Compound & Symmetry & Case & Functional & Electronic DOS in a window of about ±0.4 eV centered on the Fermi energy [states/eV per atom] \\
\hline
Zr$_{5}$C$_{3}$N$_{2}$ & R$\bar{3}$m & neutral point defect V$_\text{N}$, 40-atom cell & r2SCAN+SOC & 0.212 \\